Relaxed structures from a DFT study of interstitial Cu at the Al core of the 30° Shockley partial in AlAs (F-43m)

They can include metastable forms and reference structures, such as a clean host or a free molecule. Learned potentials proposed many of the starting structures, and made any amorphous part.

The defect in the perfect supercell (Al288As288Cu, charge -1), relaxed in r2SCAN:
577
Lattice="20.8685 -19.675 0 20.8685 19.675 0 0 0 16.0646" pbc="T T T"
As 20.867 -17.214 0
Al 23.186 -16.396 0
As 16.23 -13.935 0
As 23.184 -13.937 0.001
Al 18.548 -13.117 0
Al 25.503 -13.117 0.001
As 11.593 -10.656 0
As 18.547 -10.657 0
As 25.495 -10.659 0.002
Al 13.911 -9.837 0
Al 20.867 -9.838 0.001
Al 27.811 -9.839 0.007
As 13.912 -7.378 0
As 20.868 -7.379 0
As 27.816 -7.382 0.007
Al 9.274 -6.557 0
Al 16.231 -6.558 0
Al 23.188 -6.56 -0.001
Al 30.128 -6.548 0.004
As 9.275 -4.098 0
As 16.232 -4.1 0
As 23.189 -4.1 0
As 30.144 -4.091 0.006
Al 4.636 -3.28 0
Al 11.593 -3.278 0
Al 18.551 -3.28 -0.001
Al 25.509 -3.282 0
Al 32.461 -3.272 0.002
As 4.636 -0.821 0
As 11.594 -0.82 0.001
As 18.551 -0.821 -0.001
As 25.507 -0.822 0
As 32.46 -0.813 0.001
As 39.42 -0.816 0.001
Al 0 0.001 0
Al 6.954 -0.001 0
Al 13.912 0.001 -0.002
Al 20.869 0 0
Al 27.826 -0.001 -0.001
Al 34.779 0.001 0
As 6.952 2.456 0.001
As 20.869 2.459 -0.001
As 27.825 2.46 0
As 34.78 2.461 0.001
Al 16.231 3.275 0.005
Al 23.187 3.279 -0.001
Al 30.143 3.28 0
Al 37.098 3.28 0
As 16.233 5.728 0.007
As 23.187 5.738 -0.001
As 30.143 5.74 0
Al 11.587 6.545 0.013
Al 25.505 6.559 0
Al 32.461 6.559 0
As 11.573 8.991 0.028
As 18.56 9.019 0.007
As 25.507 9.018 -0.001
Al 20.872 9.839 0.006
Al 27.824 9.839 -0.001
As 13.935 12.328 0.034
As 27.825 12.298 0
Al 16.245 13.129 0.016
Al 23.186 13.116 -0.002
As 23.187 15.576 0.001
Al 19.707 -16.397 2.008
As 19.706 -13.937 2.009
As 26.666 -13.935 2.008
Al 15.07 -13.117 2.008
Al 22.025 -13.117 2.009
As 15.07 -10.657 2.008
As 22.023 -10.658 2.01
As 28.973 -10.654 2.011
Al 10.434 -9.836 2.007
Al 17.388 -9.838 2.008
Al 24.343 -9.838 2.01
As 10.434 -7.377 2.008
As 17.39 -7.379 2.008
As 24.341 -7.378 2.01
As 31.307 -7.38 2.004
Al 12.753 -6.557 2.008
Al 19.709 -6.559 2.008
Al 26.662 -6.564 2.012
Al 33.63 -6.546 2.023
As 5.797 -4.098 2.008
As 12.753 -4.099 2.008
As 19.71 -4.1 2.007
As 26.667 -4.101 2.009
As 33.615 -4.089 2.011
Al 8.116 -3.278 2.008
Al 15.072 -3.279 2.008
Al 22.029 -3.281 2.007
Al 28.987 -3.276 2.011
Al 35.938 -3.286 2.005
As 1.159 -0.82 2.008
As 8.116 -0.819 2.008
As 15.072 -0.821 2.007
As 22.029 -0.821 2.007
As 28.982 -0.816 2.01
As 35.938 -0.822 2.008
Al 3.477 0 2.008
Al 10.435 0.003 2.008
Al 17.393 -0.003 2.009
Al 24.348 -0.001 2.007
Al 31.302 0.001 2.009
Al 38.256 -0.001 2.008
As 3.477 2.459 2.008
As 10.436 2.461 2.006
As 17.394 2.453 2.01
As 24.347 2.459 2.007
As 31.301 2.462 2.009
As 38.257 2.459 2.008
Al 5.796 3.281 2.008
Al 12.76 3.277 2.01
Al 19.71 3.28 2.008
Al 26.665 3.279 2.008
Al 33.62 3.28 2.009
As 12.761 5.73 2.012
As 19.709 5.738 2.007
As 26.666 5.739 2.007
As 33.62 5.74 2.008
Al 8.12 6.563 2.005
Al 15.076 6.554 2.012
Al 22.027 6.557 2.008
Al 28.983 6.56 2.007
As 15.079 9.012 2.014
As 22.035 9.016 2.01
As 28.984 9.019 2.007
Al 10.426 9.828 2.02
Al 17.396 9.834 2.012
Al 24.35 9.837 2.009
As 17.403 12.292 2.014
As 24.348 12.297 2.007
Al 19.715 13.111 2.01
Al 26.665 13.117 2.008
As 19.709 15.574 2.006
Al 22.025 16.395 2.008
As 20.867 -17.216 4.016
Al 23.185 -16.396 4.016
As 16.229 -13.936 4.016
As 23.186 -13.937 4.016
Al 18.547 -13.117 4.016
Al 25.506 -13.117 4.016
As 11.593 -10.656 4.016
As 18.545 -10.658 4.016
As 25.5 -10.658 4.019
Al 13.911 -9.837 4.016
Al 20.864 -9.838 4.016
Al 27.819 -9.836 4.017
As 13.912 -7.378 4.016
As 20.866 -7.379 4.017
As 27.825 -7.377 4.018
Al 9.275 -6.557 4.016
Al 16.23 -6.559 4.015
Al 23.185 -6.559 4.018
Al 30.147 -6.561 4.012
As 9.275 -4.098 4.016
As 16.232 -4.101 4.015
As 23.187 -4.1 4.016
As 30.142 -4.1 4.018
As 37.098 -4.102 4.016
Al 4.637 -3.278 4.016
Al 11.594 -3.278 4.016
Al 18.551 -3.282 4.016
Al 25.507 -3.281 4.015
Al 32.458 -3.275 4.017
As 4.638 -0.819 4.016
As 11.594 -0.82 4.016
As 18.552 -0.824 4.016
As 25.506 -0.82 4.016
As 32.46 -0.815 4.019
As 39.416 -0.822 4.016
Al 6.956 0.003 4.016
Al 13.914 -0.001 4.018
Al 20.87 -0.001 4.015
Al 27.824 0.001 4.018
Al 34.78 -0.002 4.016
As 6.957 2.461 4.016
As 13.915 2.455 4.019
As 20.87 2.457 4.015
As 27.824 2.461 4.017
As 34.779 2.459 4.016
Al 9.277 3.283 4.015
Al 16.233 3.277 4.016
Al 23.188 3.278 4.016
Al 30.142 3.282 4.016
Al 37.097 3.278 4.016
As 9.276 5.741 4.016
As 16.235 5.733 4.018
As 23.189 5.737 4.015
As 30.142 5.741 4.016
Al 11.597 6.562 4.011
Al 18.551 6.557 4.018
Al 25.506 6.559 4.015
Al 32.461 6.559 4.016
As 11.597 9.019 4.021
As 18.556 9.015 4.018
As 25.51 9.018 4.016
Al 13.916 9.835 4.02
Al 20.871 9.836 4.016
Al 27.826 9.839 4.016
As 13.913 12.292 4.023
As 20.875 12.296 4.019
As 27.826 12.298 4.015
Al 16.229 13.112 4.012
Al 23.19 13.116 4.018
As 23.188 15.576 4.016
Al 18.547 16.392 4.015
Al 20.866 19.673 4.016
Al 19.706 -16.397 6.024
As 19.707 -13.937 6.024
As 26.666 -13.935 6.024
Al 15.069 -13.117 6.024
Al 22.026 -13.117 6.024
As 15.069 -10.657 6.024
As 22.022 -10.658 6.024
As 28.985 -10.654 6.025
Al 10.434 -9.836 6.024
Al 17.387 -9.838 6.024
Al 24.341 -9.838 6.025
As 10.435 -7.377 6.024
As 17.388 -7.379 6.024
As 24.346 -7.378 6.024
As 31.299 -7.376 6.025
Al 12.753 -6.557 6.024
Al 19.707 -6.56 6.024
Al 26.669 -6.559 6.025
Al 33.62 -6.568 6.025
As 5.798 -4.098 6.024
As 12.754 -4.099 6.024
As 19.71 -4.101 6.024
As 26.663 -4.098 6.024
As 33.618 -4.102 6.024
Al 8.116 -3.277 6.024
Al 15.074 -3.281 6.024
Al 22.029 -3.28 6.024
Al 28.984 -3.283 6.025
Al 35.937 -3.285 6.024
As 1.158 -0.82 6.024
As 8.116 -0.818 6.024
As 15.075 -0.824 6.024
As 22.028 -0.821 6.024
As 28.983 -0.82 6.024
As 35.938 -0.823 6.024
Al 3.476 0.001 6.024
Al 10.436 0.003 6.024
Al 17.393 -0.003 6.024
Al 24.347 -0.002 6.024
Al 31.301 0.004 6.024
Al 38.256 -0.004 6.024
As 3.478 2.46 6.024
As 10.435 2.461 6.024
As 17.394 2.454 6.023
As 24.348 2.458 6.024
As 31.3 2.464 6.024
As 38.257 2.458 6.024
Al 5.798 3.281 6.024
Al 12.755 3.282 6.024
Al 19.711 3.277 6.024
Al 26.665 3.281 6.024
Al 33.62 3.278 6.024
As 12.754 5.74 6.024
As 19.714 5.735 6.024
As 26.665 5.74 6.024
As 33.619 5.739 6.024
Al 8.118 6.562 6.024
Al 15.076 6.557 6.024
Al 22.03 6.557 6.024
Al 28.983 6.56 6.024
As 15.077 9.014 6.023
As 22.034 9.016 6.024
As 28.986 9.019 6.024
Al 10.442 9.841 6.024
Al 17.393 9.834 6.024
Al 24.35 9.837 6.024
As 17.39 12.295 6.024
As 24.352 12.296 6.024
Al 19.708 13.114 6.024
Al 26.668 13.118 6.024
As 19.708 15.574 6.024
Al 22.025 16.394 6.024
As 20.867 -17.216 8.032
Al 23.186 -16.396 8.032
As 16.229 -13.936 8.032
As 23.186 -13.937 8.032
Al 18.547 -13.117 8.032
Al 25.506 -13.117 8.033
As 11.593 -10.656 8.032
As 18.545 -10.658 8.032
As 25.5 -10.658 8.03
Al 13.911 -9.837 8.033
Al 20.864 -9.838 8.032
Al 27.819 -9.836 8.032
As 13.912 -7.378 8.032
As 20.865 -7.379 8.031
As 27.825 -7.378 8.032
Al 9.275 -6.557 8.032
Al 16.23 -6.559 8.033
Al 23.185 -6.559 8.031
Al 30.147 -6.561 8.039
As 9.275 -4.098 8.032
As 16.232 -4.1 8.033
As 23.187 -4.1 8.032
As 30.142 -4.1 8.032
As 37.098 -4.102 8.033
Al 4.637 -3.278 8.032
Al 11.594 -3.277 8.032
Al 18.551 -3.282 8.032
Al 25.507 -3.281 8.034
Al 32.458 -3.275 8.032
As 4.638 -0.819 8.032
As 11.594 -0.82 8.032
As 18.552 -0.824 8.032
As 25.506 -0.821 8.033
As 32.46 -0.815 8.03
As 39.416 -0.822 8.033
Al 6.956 0.003 8.032
Al 13.914 -0.001 8.03
Al 20.87 -0.001 8.033
Al 27.824 0.001 8.031
Al 34.78 -0.002 8.033
As 6.957 2.461 8.033
As 13.915 2.455 8.03
As 20.87 2.457 8.032
As 27.824 2.461 8.032
As 34.779 2.459 8.032
Al 9.277 3.283 8.033
Al 16.233 3.276 8.031
Al 23.188 3.278 8.032
Al 30.142 3.282 8.032
Al 37.097 3.278 8.032
As 9.277 5.741 8.033
As 16.236 5.732 8.029
As 23.189 5.737 8.032
As 30.142 5.741 8.032
Al 11.597 6.562 8.037
Al 18.552 6.557 8.03
Al 25.506 6.559 8.033
Al 32.461 6.559 8.032
As 11.597 9.019 8.028
As 18.557 9.015 8.029
As 25.51 9.018 8.031
Al 13.915 9.835 8.026
Al 20.872 9.836 8.031
Al 27.826 9.839 8.032
As 13.913 12.292 8.027
As 20.875 12.296 8.029
As 27.826 12.298 8.032
Al 16.23 13.112 8.037
Al 23.19 13.116 8.03
As 23.188 15.576 8.032
Al 18.547 16.392 8.033
Al 20.866 19.673 8.033
Al 19.707 -16.397 10.04
As 19.706 -13.937 10.04
As 26.666 -13.935 10.041
Al 15.07 -13.117 10.04
Al 22.025 -13.117 10.04
As 15.07 -10.657 10.04
As 22.023 -10.658 10.039
As 28.973 -10.655 10.038
Al 10.434 -9.836 10.04
Al 17.389 -9.838 10.04
Al 24.343 -9.838 10.038
As 10.434 -7.377 10.04
As 17.39 -7.379 10.04
As 24.341 -7.378 10.038
As 31.307 -7.38 10.046
Al 12.753 -6.557 10.04
Al 19.71 -6.559 10.041
Al 26.662 -6.564 10.038
Al 33.63 -6.547 10.027
As 5.797 -4.098 10.04
As 12.753 -4.099 10.04
As 19.71 -4.1 10.041
As 26.667 -4.101 10.04
As 33.615 -4.089 10.038
Al 8.116 -3.278 10.04
Al 15.072 -3.279 10.04
Al 22.03 -3.281 10.041
Al 28.988 -3.276 10.039
Al 35.937 -3.287 10.043
As 1.159 -0.82 10.04
As 8.116 -0.819 10.04
As 15.072 -0.821 10.04
As 22.029 -0.821 10.041
As 28.982 -0.816 10.039
As 35.938 -0.822 10.041
Al 3.477 0 10.04
Al 10.435 0.003 10.04
Al 17.393 -0.003 10.039
Al 24.348 -0.001 10.041
Al 31.302 0.001 10.04
Al 38.256 -0.001 10.04
As 3.477 2.459 10.04
As 10.436 2.46 10.042
As 17.394 2.453 10.038
As 24.347 2.459 10.041
As 31.301 2.462 10.039
As 38.257 2.459 10.04
Al 5.796 3.281 10.04
Al 12.76 3.277 10.039
Al 19.71 3.279 10.04
Al 26.665 3.279 10.041
Al 33.62 3.279 10.04
As 12.76 5.73 10.037
As 19.71 5.738 10.041
As 26.666 5.739 10.041
As 33.62 5.74 10.04
Al 8.121 6.562 10.043
Al 15.077 6.552 10.035
Al 22.028 6.557 10.039
Al 28.983 6.56 10.041
As 15.081 9.01 10.029
As 22.035 9.016 10.038
As 28.984 9.019 10.041
Al 10.426 9.829 10.028
Al 17.398 9.834 10.035
Al 24.349 9.837 10.039
As 17.402 12.292 10.036
As 24.348 12.297 10.04
Al 19.715 13.111 10.038
Al 26.665 13.117 10.04
As 19.708 15.574 10.042
Al 22.025 16.394 10.04
As 20.867 -17.214 12.048
Al 23.186 -16.396 12.048
As 16.23 -13.936 12.048
As 23.184 -13.937 12.047
Al 18.549 -13.117 12.048
Al 25.503 -13.117 12.048
As 11.593 -10.656 12.048
As 18.547 -10.657 12.048
As 25.495 -10.659 12.046
Al 13.911 -9.837 12.049
Al 20.867 -9.838 12.048
Al 27.811 -9.839 12.043
As 13.912 -7.378 12.048
As 20.868 -7.379 12.049
As 27.816 -7.382 12.043
Al 9.274 -6.557 12.048
Al 16.231 -6.558 12.048
Al 23.188 -6.56 12.049
Al 30.128 -6.548 12.046
As 9.275 -4.098 12.048
As 16.232 -4.1 12.048
As 23.189 -4.1 12.049
As 30.144 -4.091 12.043
Al 4.636 -3.279 12.048
Al 11.593 -3.278 12.048
Al 18.551 -3.28 12.049
Al 25.509 -3.282 12.049
Al 32.461 -3.272 12.047
As 4.636 -0.821 12.048
As 11.594 -0.82 12.048
As 18.551 -0.822 12.049
As 25.507 -0.822 12.049
As 32.461 -0.813 12.047
As 39.42 -0.816 12.047
Al 0 0.001 12.048
Al 6.954 -0.001 12.048
Al 13.912 0.001 12.049
Al 20.869 0 12.048
Al 27.826 -0.001 12.05
Al 34.78 0.001 12.049
As 6.953 2.456 12.048
As 20.869 2.459 12.049
As 27.825 2.459 12.049
As 34.78 2.462 12.048
Al 16.231 3.275 12.042
Al 23.187 3.279 12.049
Al 30.143 3.28 12.048
Al 37.098 3.279 12.048
As 16.233 5.728 12.04
As 23.187 5.738 12.048
As 30.143 5.74 12.048
Al 11.587 6.544 12.037
Al 18.546 6.561 12.05
Al 25.505 6.559 12.048
Al 32.461 6.559 12.048
As 11.574 8.991 12.021
As 18.56 9.019 12.04
As 25.507 9.018 12.048
Al 13.921 9.837 12.044
Al 20.872 9.839 12.042
Al 27.824 9.838 12.048
As 13.936 12.325 12.015
As 20.871 12.297 12.05
As 27.825 12.298 12.048
Al 16.245 13.128 12.035
Al 23.186 13.116 12.049
As 23.187 15.576 12.047
As 37.105 -4.09 12.052
As 13.912 2.457 12.05
Al 9.271 3.277 12.052
As 9.268 5.731 12.052
Al 18.55 16.4 12.052
Cu 12.721 10.645 14.047
Al 19.708 -16.395 14.057
As 19.708 -13.935 14.056
As 26.656 -13.942 14.057
Al 15.07 -13.116 14.056
Al 22.027 -13.117 14.056
As 15.07 -10.657 14.056
As 22.024 -10.657 14.056
As 28.951 -10.669 14.057
Al 31.272 -9.851 14.057
Al 10.434 -9.836 14.056
Al 17.389 -9.838 14.056
Al 24.343 -9.839 14.057
As 10.434 -7.377 14.056
As 17.39 -7.378 14.056
As 24.348 -7.379 14.057
As 31.266 -7.357 14.057
Al 12.753 -6.557 14.056
Al 19.709 -6.559 14.057
Al 26.672 -6.562 14.057
Al 33.627 -6.557 14.057
As 5.797 -4.099 14.056
As 12.753 -4.098 14.056
As 19.71 -4.1 14.056
As 26.668 -4.101 14.057
As 33.62 -4.085 14.057
Al 8.115 -3.278 14.056
Al 15.072 -3.279 14.056
Al 22.03 -3.28 14.057
Al 28.989 -3.286 14.057
Al 35.941 -3.273 14.057
As 1.158 -0.822 14.056
As 8.116 -0.819 14.056
As 15.073 -0.821 14.056
As 22.029 -0.821 14.056
As 28.985 -0.822 14.057
As 35.94 -0.814 14.057
Al 3.475 -0.002 14.056
Al 10.436 0.002 14.056
Al 17.392 0.001 14.056
Al 24.348 -0.002 14.057
Al 31.303 0.002 14.057
Al 38.258 0 14.056
As 3.475 2.456 14.056
As 10.437 2.458 14.056
As 17.389 2.459 14.056
As 24.347 2.458 14.056
As 31.301 2.462 14.056
As 38.258 2.461 14.057
Al 5.794 3.276 14.056
Al 12.754 3.287 14.056
Al 19.708 3.28 14.056
Al 26.666 3.279 14.057
Al 33.62 3.279 14.056
As 12.755 5.744 14.057
As 19.708 5.739 14.056
As 26.665 5.739 14.056
As 33.62 5.739 14.056
Al 8.106 6.548 14.057
Al 15.09 6.543 14.056
Al 22.026 6.56 14.056
Al 28.983 6.559 14.056
As 15.114 8.989 14.054
As 22.028 9.019 14.056
As 28.984 9.019 14.056
Al 17.412 9.827 14.056
Al 24.345 9.837 14.056
As 17.386 12.294 14.057
As 24.348 12.296 14.056
Al 19.702 13.113 14.056
Al 26.665 13.117 14.056
As 19.711 15.574 14.056
Al 22.026 16.393 14.056
As 37.105 -4.089 16.061
As 13.912 2.457 16.063
Al 9.271 3.277 16.061
As 9.268 5.73 16.061
Al 18.545 6.561 16.062
Al 13.915 9.842 16.061
As 20.871 12.297 16.062
Al 18.55 16.4 16.06
